Simulation summary

When AlGa3As4 (space group Pm-3m) is calculated with GGA-PBE, the ΔH_mix relative to AlAs (Fm-3m) and GaAs (Fm-3m) is 5.239 meV per atom.
When Cu5Mg3 (space group Amm2) is calculated with PET-MAD-S 1.6 (machine-learned potential), the bulk modulus B_0 is 83 GPa.
We ran GGA-PBEsol on the hcp Y (10-11) surface (space group P6_3/mmc) (5.4 Å film) and found that its density of electronic states g(E) within roughly 0.2 eV on either side of the Fermi level is 2.340 states/eV per atom.
We ran GGA-PBEsol on the beta-Si3N4 (0001) surface (4.4 Å film) and found that its mean NN distance is 1.669 Å, its extent of the slab's atomic coordinates along the surface normal is 3.616 Å and its shortest interatomic distance d_min is 1.612 Å.
We ran GGA-PBEsol on a neutral gallium vacancy (next to 1 Al, 2 S and 1 Se) in a sheet of Ga5AlSe3S3 (36-atom cell, from the pure elements) and found that its E_f is 2.3 eV.
When TaSbNbAsO10 (space group Amm2) is calculated with DFT-LDA (remark: doubtful: the cell and its end members may not have kept one structure), the ΔH_mix relative to Ta2NbAsO10 (Amm2) and Sb2NbAsO10 (Amm2) is -2.774 meV per atom.
We ran PBEsol+D3 on a neutral hydrogen vacancy (site 1 of 2) in Mg3H4O5 (space group P-3m1) (48-atom cell, from the pure elements) (remark: doubtful: it includes the strain energy of another functional's geometry) and found that its E_f is 3.1 eV.
We ran RPBE on Ge substituting for P in hexagonal Na3P (space group P63/mmc) (1 in 6) and found that its theoretical occupied-unoccupied gap is 0.000 eV.